When the reaction Rh(C2H4)2(acac)* → Rh(C2H4)2* + acac* on Rh(111) precovered with 10.2 O per nm² (1.57 nm² cell, acac: acetylacetonate) is calculated with RPBE//rev-vdW-DF2 (remark: it binds differently on the clean surface), the change in apparent activation energy relative to the clean surface, both measured from the gas phase is 1.46 eV. We ran optB88-vdW//rev-vdW-DF2 on CH3CH2I* → CH2CH2I* + H* on Ru(0001) precovered with 4.9 C2H5/nm² (surface cell area 1.02 nm²) (remark: the same calculation in rev-vdW-DF2 missed its lab check on clean surfaces' barriers; the layer has a lower arrangement that the search missed; the barrier may be too high, as the path starts above the reactants' lowest state; the search may have missed a lower arrangement of the layer; the clean surface's value is doubtful) and found that its change in apparent activation energy relative to the clean surface, both measured from the gas phase is 1.50 eV. When the reaction SiH(CH3)3* → SiH(CH3)2* + CH3* on Ir(111) precovered with 1.9 hfac per nm² (1.61 nm² cell, hfac: hexafluoroacetylacetonate) is calculated with optB88-vdW//rev-vdW-DF2 (remark: the same calculation in rev-vdW-DF2 missed its lab check on clean surfaces' barriers; the barrier may be too high, as the path starts above the reactants' lowest state; the clean surface's value is doubtful; the clean surface's cell may differ in width; further bonds break past the saddle), the change in apparent activation energy relative to the clean surface, both measured from the gas phase is 0.56 eV. When the reaction Si2H6* + Cl* → SiH3SiH2* + HCl* on Si-terminated tetragonal MoSi2(112) precovered with 8.1 Cl per nm² (1.24 nm² cell) is calculated with r2SCAN+rVV10//rev-vdW-DF2 (remark: the same calculation in rev-vdW-DF2 missed its lab check on clean surfaces' barriers; the layer has a lower arrangement that the search missed; the barrier may be too high, as the path starts above the reactants' lowest state; the surface itself rearranges; the layer rearranges into a higher form than its reference, and a lower one may exist; may include a further rebuilding of the surface), the change in apparent activation energy relative to the clean surface, both measured from the gas phase is 1.89 eV.